Task: estimate the r2SCAN+SOC result for Hf replacing Ta in TaIrSi in Pnma (12.5% Hf doping).
Answer: near-Fermi-level density of states (DOS, window half-width ≈ 0.4 eV) 0.314 states/eV per atom

Task: estimate the DFT-HSE06 result for the ScCu3Ga2 (10-10) surface in P6_3/mmc (3.6 Å thick layer) (remark: doubtful: it includes the strain energy of another functional's geometry).
Answer: surface energy γ 1.40 J/m2